First-principles data

[hybrid DFT (HSE06)] CaAtBr (space group C2/m): calculated E_g^dir = 4.44 eV, calculated band gap including spin-orbit coupling = 3.60 eV, calculated SOC-corrected minimum direct gap = 3.60 eV
[DFT (r2SCAN)] La8Ag2Au (space group C2/m): ρλ along the worst axis = 29.8 ×10⁻¹⁶ Ω m²
[r2SCAN+U] monoclinic NiCoP₂O₇ (cobalt nickel pyrophosphate) (space group C2): electron effective mass along c = 14 mₑ
[r2SCAN+U] tetragonal HfMn₂Ge₄O₁₂ (space group P4/nbm): largest sphere-integrated spin magnetic moment = 4.22 μ_B, average spin splitting in the highest 1 eV of occupied states = 0.008 eV, average spin splitting in the lowest 1 eV of unoccupied states = 0.017 eV, energy change from the most favourable altermagnetic order to the most favourable competing order = 0.5 meV per magnetic atom
[DFT (r2SCAN)] orthorhombic Ir₂GeSb (space group Pmc2₁): size of the Sb NMR quadrupolar coupling C_Q = 137 MHz, highest NQR transition frequency for Sb = 36.8 MHz
[DFT (r2SCAN)] Cu2ZrTeSeS (space group C2/m): EFG V_zz (Zr) = 3.95 ×10²¹ V/m², η of the EFG at Zr = 0.51, size of the Zr NMR quadrupolar coupling C_Q = 16.8 MHz, highest NQR transition frequency for Zr = 4.82 MHz, EFG V_zz (Te) = -16.0 ×10²¹ V/m², η of the EFG at Te = 0.65
[DFT (r2SCAN)] Gd3Pt4 (space group R-3): local magnetic moment on Gd = 7.03 μ_B
[r2SCAN+rVV10] SnGeTe3 (space group P-31m): formation enthalpy = -0.2 eV/atom